Crystal; Space group; Case; Method; Remark; Result
Ge; -; As–vacancy pair (E center) (AsGe–VGe), at the measured lattice, charge 0, spin 1/2, about Cs symmetry, nucleus: Ge with 4 Ge at 2.44 to 2.48 Å, 2.48 Å from the atom with the most spin, mean of 2 alike; HSE06; "probably depends on the cell's size; sensitive to the k-mesh; rough, as it's sensitive to the k-mesh; the isotropic part lacks core polarization"; "⁷³Ge principal hyperfine coupling constant of smallest magnitude -3.56 MHz; intermediate-magnitude principal value of the ⁷³Ge hyperfine tensor -4.38 MHz; ⁷³Ge principal hyperfine coupling constant (largest in magnitude) -11.3 MHz"
Si0.5Ge0.5(100)(2×1) with two H per dimer (one on each atom); -; "etch step (*Ge)(*Si)GeF2 + HF(g) → (*Si)GeF3 + *GeH (HF breaking the Ge-Ge back bond; once the site has reacted with 1 HF), at the Ge initially bonded to F at 1.75 and 1.77 Å, Si at 2.39 Å and Ge at 2.43 Å, breaking its 2.43 Å bond, 1.22 nm² cell"; HSE06-D3(BJ)//r2SCAN+rVV10; "its k-points omit Γ, so the gap may be too wide; one random arrangement of the alloy"; "calculated Eg of the thin slab before reaction, surface states included 2.13 eV; pre-reaction highest occupied energy level of the slab with respect to vacuum -5.64 eV; E_LUMO − E_vac of the slab before reaction -3.52 eV; calculated Eg of the thin slab at the TS, surface states included 1.81 eV; calculated electronic band gap of the product-adsorbed thin slab, with surface states included 2.22 eV"
wurtzite GaN; P63mc; Be on Ga's site next to Ca on Ga's site, in its lowest form at each charge; HSE06; not checked against measurements; "relaxation volume in charge state 0 4.2 Å3; rate of change of formation energy with (001) in-plane biaxial tensile strain at charge 0 -82 meV/%; rate of change of the formation energy with uniaxial-stress tensile strain along [100], q = 0, lowest value over orientations -68 meV/%; dE_f/dε for uniaxial stress ∥ [100] (ε > 0 in tension, q = 0, max. over orientations) 46 meV/%"
tetragonal (P42/nmc) Hf0.5Zr0.5O2 with Sr on 6.25% of the cation sites and Nb on 12.5% of the cation sites; -; stress-free, one quasi-random Hf13Zr13Nb4Sr2O64 cell; r2SCAN+rVV10; the tetragonal cell is distorted, and is tetragonal only on average; "average Born effective charge of Nb 6.21 e; average Born effective charge of Hf 5.30 e; average Born effective charge of Zr 5.39 e; average Born effective charge of Sr 2.60 e; average Born effective charge of O -2.64 e"
amorphous Ga-Zn oxide (Ga:Zn = 1:2); -; O atom (bonded to 2 Ga and 1 Zn at 1.84 to 1.93 Å), defect-free, quenched sample 6; HSE06 on r2SCAN geometries; "such values missed their lab check; a learned potential made the glass"; C_Q(¹⁷O) 5.97 MHz
SiHCl3* dissociating into SiCl3* and H* on Ru/Si-terminated RuSi (CsCl type) (110) precovered with 3.1 PF3 per square nanometre; -; surface cell area 0.97 nm²; RPBE//rev-vdW-DF2; the reactant is unbound in this method, so this means little; activation energy from the adsorbed reactant 1.15 eV
ordered Hf0.5Zr0.5O2; Pc; Si-H pair (Si_Hf–H_i), polar orthorhombic phase, Hf and Zr in alternate (001) planes, charge 0, spin 1/2, about C1 symmetry, nucleus: Zr with 7 O at 2.09 to 2.31 Å, 3.3 Å from the atom with the most spin; r2SCAN on HSE06 geometries; "this charge is never the stable one; the isotropic part is numerically unsure by about 3 MHz; the isotropic part lacks core polarization; in a test radical the isotropic part was over 25% off the all-electron value"; isotropic ⁹¹Zr HFCC -4.95 MHz
perovskite phase of LaLuO3; -; (111) film at 0% biaxial strain, space group Pnma, pseudocubic axes a ≤ b ≤ c; r2SCAN+rVV10; "this method missed its lab check; r2SCAN+rVV10 missed a lab check of how strain shifts anatase's soft mode"; "soft phonon frequency for polarization along a 128 cm-1; soft-mode frequency along the b axis 128 cm-1; polar soft-mode frequency ωSM along c 90 cm-1; fraction of the a-axis ionic permittivity due to the soft mode 0.21; soft-mode fraction of the ionic dielectric constant along b 0.21; soft-mode fraction of the ionic dielectric constant along c 0.43"